Computed values

Calculations on MoF6 adsorbed on freestanding monolayer h-BN (coverage 0.74 per nm², intact) with ωB97M-V//r²SCAN+rVV10 (remark: not checked against measurements) yield an adsorption energy, negative when adsorption is favourable of -0.27 eV.

With rev-vdW-DF2//r²SCAN+rVV10, we obtain for HNEtMe adsorbed on a free monolayer of MoS2 (coverage 0.72 per nm², intact) (remark: not checked against measurements) an adsorption energy, negative when adsorption is favourable of -0.40 eV.

Calculations on atomic H adsorbed on chlorinated monoclinic HfO2(-111), with 2.3 terminal Cl and 6.9 bridging Cl per nm² (coverage 0.76 per nm²) with RPBE-D3//r²SCAN+rVV10 (remark: not checked against measurements) yield an adsorption energy, negative when adsorption is favourable of -1.05 eV and a ΔE_ads relative to ½ H2(g) of 1.24 eV.

With RPBE//rev-vdW-DF2, we obtain for Al(N(CH3)2)(CH3)2 adsorbed on Mo(111) (remark: the same calculation in rev-vdW-DF2 missed its lab check) a surface binding energy of the adsorbate, Eb (negative if bound) of -2.01 eV and a formation energy (reference phases: Al(s), CH4(g), NH3(g), H2(g)) of 1.38 eV.

With optB88-vdW//rev-vdW-DF2, we obtain for Ti(C6H6)2 surface species on an Al3Ti(110) slab with aluminum termination (remark: the same calculation in rev-vdW-DF2 missed its lab check) a surface binding energy of the adsorbate, Eb (negative if bound) of -0.89 eV and a formation energy E_f with respect to solid titanium and gaseous CH4 and H2 of 11.63 eV.

With HSE06-D3//r²SCAN+rVV10, we obtain for AlMe2Cl adsorbed on fluorinated bixbyite Y2O3(111), with 3.1 bridging F per nm² (coverage 0.52 per nm², intact) (remark: not checked against measurements; counts from the monomer, though the vapour can be largely dimers) an adsorption energy, negative when adsorption is favourable of -3.20 eV.

With optB88-vdW//rev-vdW-DF2, we obtain for CH3CH(CH3)NC(CH3)NC(CH3)CH3 on Ni-terminated δ-Ni2Si(100), indexed with b < a < c (remark: the same calculation in rev-vdW-DF2 missed its lab check) a surface binding energy of the adsorbate, Eb (negative if bound) of -2.47 eV and a formation energy relative to CH4(g), NH3(g) and H2(g) of 5.30 eV.

Calculations on cyclo[C(CCH2)CHCHCHCH] on Ru/Si-terminated CsCl-type RuSi(110) with rev-vdW-DF2 (remark: this method missed its lab check) yield a surface binding energy of the adsorbate, Eb (negative if bound) of -2.60 eV and an E_form using CH4 gas and H2 gas as references of 7.58 eV.